First-principles data

ordered Rb<sub>0.75</sub>Na<sub>0.25</sub>F (I4/mmm) / DFT (r2SCAN) / computed direct band gap: 6.20 eV
La<sub>2</sub>IrPt<sub>3</sub>Si<sub>4</sub> (P-4m2), Mössbauer hyperfine parameters of 193Ir / DFT (r2SCAN) / Ir isomer shift δ (vs. Ir metal): -0.21 mm/s
RbBa<sub>2</sub>CrBr<sub>8</sub> (P2/m) / r2SCAN+U+rVV10 / size of the Ba NMR quadrupolar coupling C<sub>Q</sub>: 41.5 MHz / highest Ba NQR frequency: 21.8 MHz / V<sub>zz</sub>(Cr): 1.56 ×10²¹ V/m² / electric field gradient asymmetry η at the chromium nucleus: 0.10 / size of the Cr NMR quadrupolar coupling C<sub>Q</sub>: 5.67 MHz / highest Cr NQR frequency: 2.84 MHz
RaIn<sub>2</sub>F<sub>8</sub> (C2/m) / DFT (r2SCAN) / mean Bader atomic volume of radium: 24.9 Å3 / mean Bader atomic volume of indium: 10.7 Å3 / mean Bader atomic volume of fluorine: 12.6 Å3
FeAl<sub>2</sub>O<sub>4</sub> (I4<sub>1</sub>/amd) / r2SCAN+U / energy offset ΔE to the next same-spin valence band: 1.64 eV
La<sub>2</sub>Se<sub>2</sub>S (Cmc2<sub>1</sub>) / r2SCAN+rVV10 shifted to the HSE06 gap / computed absorption edge offset above E<sub>g</sub>: 0.81 eV / photon energy hν at the 10 per micron onset of direct absorption: 2.93 eV / α at 589 nm (direct transitions only): 0.37 per μm / photovoltaic efficiency limit of a 0.5 μm film from direct optical transitions: 11.1 %
La<sub>2</sub>Y<sub>3</sub>Sn<sub>2</sub> (C2/m) / DFT (r2SCAN) / volume per atom: 33.2 Å^3/atom
RbKCdI4 (P21/m) / r2SCAN+rVV10 / ΔE<sub>f</sub>: -1.28 eV atom⁻¹
MnSb<sub>2</sub>O<sub>6</sub>Se (C2/c) / r2SCAN+U shifted to the HSE06 gap / static index of refraction (electronic only): 2.11 / high-frequency dielectric constant: 4.47 / 589 nm refractive index: 2.19 / birefringence Δn at long wavelengths: 0.103 / Δn(589 nm): 0.119 / V-number: 21
Cs<sub>2</sub>Na<sub>2</sub>CeO<sub>4</sub> (C2/m) / r2SCAN shifted to the HSE06 gap / photon energy hν at the 1 per micron onset of direct absorption: 4.31 eV / computed absorption edge offset above E<sub>g</sub>: 0.21 eV / photon energy hν at the 10 per micron onset of direct absorption: 4.49 eV / α at 589 nm (direct transitions only): 0.00 per μm / photovoltaic efficiency limit of a 0.5 μm film from direct optical transitions: 0.0 %
La<sub>3</sub>Zn<sub>2</sub>In (Cmmm) / DFT (r2SCAN) / ratio of absorption cross-section to particle volume for a small sphere suspended in water at wavelengths of 400 to 700 nm: 19 μm²/μm³ / ratio of absorption cross-section to particle volume for a small sphere suspended in water at wavelengths of 700 to 1350 nm: 4.6 μm²/μm³
La<sub>4</sub>CoCu<sub>3</sub> (Pmm2) / DFT (r2SCAN) / computed E<sub>gap</sub>: 0.00 eV
CrTiVTe<sub>4</sub> (Cm) / DFT (r2SCAN) / (ρλ)_max (worst transport axis): 363 ×10⁻¹⁶ Ω m² / charge-current spin polarization P<sub>j</sub>: 98 %
GdCu<sub>2</sub>O<sub>4</sub> (C2/c) / DFT (r2SCAN) / 5d orbital population per Gd atom (occupied states): 1.2 / occupied Gd 5d band centre relative to the VBM: -3.81 eV / 4f orbital population per Gd atom (occupied states): 7.1 / occupied Gd 4f band centre relative to the VBM: -3.17 eV / 3d orbital population per Cu atom (occupied states): 9.1 / occupied Cu 3d band centre relative to the VBM: -3.15 eV
Sn4Te3S (Pmn21) / r2SCAN+rVV10 shifted to the HSE06 gap / static index of refraction (electronic only): 6.49 / high-frequency dielectric constant: 42.1 / 589 nm refractive index: 3.76 / birefringence Δn at long wavelengths: 0.499 / Δn(589 nm): 0.574 / photon energy hν at the 1 per micron onset of direct absorption: 0.34 eV
KCe2Se4 (Imma) / r2SCAN+rVV10 / ΔE<sub>f</sub>: -1.88 eV atom⁻¹